Computed values

Crystal  Symmetry  Theory  Result
UDy<sub>2</sub>Cs<sub>2</sub>S<sub>6</sub>  C2/m, #12  r2SCAN+rVV10  mean Bader basin volume V<sub>Bader</sub> of Cs 37.4 Å^3; mean Bader basin volume V<sub>Bader</sub> of Dy 15.8 Å^3; mean Bader basin volume V<sub>Bader</sub> of U 19.6 Å^3; mean Bader basin volume V<sub>Bader</sub> of S 33.0 Å^3
ReLi<sub>4</sub>O<sub>5</sub>  P-1, #2  DFT-r2SCAN  mean Bader basin volume V<sub>Bader</sub> of Li 2.9 Å^3; mean Bader basin volume V<sub>Bader</sub> of Re 9.3 Å^3; mean Bader basin volume V<sub>Bader</sub> of O 13.4 Å^3
NiIrB  Fdd2  DFT-r2SCAN  mean Bader basin volume V<sub>Bader</sub> of Ni 11.1 Å^3; mean Bader basin volume V<sub>Bader</sub> of Ir 15.9 Å^3; mean Bader basin volume V<sub>Bader</sub> of B 6.3 Å^3
langbeinite-type Be<sub>3</sub>Zn<sub>2</sub>K<sub>2</sub>F<sub>12</sub>  -  DFT-r2SCAN  mean Bader basin volume V<sub>Bader</sub> of K 21.0 Å^3; mean Bader basin volume V<sub>Bader</sub> of Zn 8.4 Å^3; mean Bader basin volume V<sub>Bader</sub> of Be 1.3 Å^3; mean Bader basin volume V<sub>Bader</sub> of F 15.1 Å^3
GaAg<sub>5</sub>Sr<sub>6</sub>  Immm, #71  DFT-r2SCAN  mean Bader basin volume V<sub>Bader</sub> of Sr 21.4 Å^3; mean Bader basin volume V<sub>Bader</sub> of Ag 37.5 Å^3; mean Bader basin volume V<sub>Bader</sub> of Ga 38.9 Å^3
AlGa<sub>2</sub>CuY  I-4m2, #119  DFT-r2SCAN  mean Bader basin volume V<sub>Bader</sub> of Y 16.2 Å^3; mean Bader basin volume V<sub>Bader</sub> of Cu 16.6 Å^3; mean Bader basin volume V<sub>Bader</sub> of Ga 22.7 Å^3; mean Bader basin volume V<sub>Bader</sub> of Al 9.6 Å^3
RbHo(SeO4)2  P-3  DFT-r2SCAN  mean Bader basin volume V<sub>Bader</sub> of Rb 27.7 Å^3; mean Bader basin volume V<sub>Bader</sub> of Ho 13.2 Å^3; mean Bader basin volume V<sub>Bader</sub> of Se 8.5 Å^3; mean Bader basin volume V<sub>Bader</sub> of O 18.3 Å^3
C3H9Cl2PPt  P21/c  r2SCAN+rVV10  mean Bader basin volume V<sub>Bader</sub> of Pt 24.1 Å^3; mean Bader basin volume V<sub>Bader</sub> of C 12.6 Å^3; mean Bader basin volume V<sub>Bader</sub> of P 8.4 Å^3; mean Bader basin volume V<sub>Bader</sub> of H 6.5 Å^3; mean Bader basin volume V<sub>Bader</sub> of Cl 29.7 Å^3
Fe3Pd4Cu2  C2/m  DFT-r2SCAN  mean Bader basin volume V<sub>Bader</sub> of Fe 11.0 Å^3; mean Bader basin volume V<sub>Bader</sub> of Pd 15.8 Å^3; mean Bader basin volume V<sub>Bader</sub> of Cu 12.2 Å^3
UBi<sub>3</sub>Tl<sub>3</sub>Se<sub>8</sub>  R-3m, #166  r2SCAN+rVV10  mean Bader basin volume V<sub>Bader</sub> of Tl 31.1 Å^3; mean Bader basin volume V<sub>Bader</sub> of Bi 23.9 Å^3; mean Bader basin volume V<sub>Bader</sub> of U 21.1 Å^3; mean Bader basin volume V<sub>Bader</sub> of Se 34.0 Å^3
Ti<sub>4</sub>Fe<sub>3</sub>CaO<sub>12</sub>  Im-3, #204  r2SCAN+U  mean Bader basin volume V<sub>Bader</sub> of Ca 11.3 Å^3; mean Bader basin volume V<sub>Bader</sub> of Fe 10.0 Å^3; mean Bader basin volume V<sub>Bader</sub> of Ti 6.7 Å^3; mean Bader basin volume V<sub>Bader</sub> of O 11.8 Å^3
Al<sub>2</sub>Rh<sub>2</sub>La  P4/nmm, #129  DFT-r2SCAN  mean Bader basin volume V<sub>Bader</sub> of La 21.2 Å^3; mean Bader basin volume V<sub>Bader</sub> of Rh 28.0 Å^3; mean Bader basin volume V<sub>Bader</sub> of Al 8.6 Å^3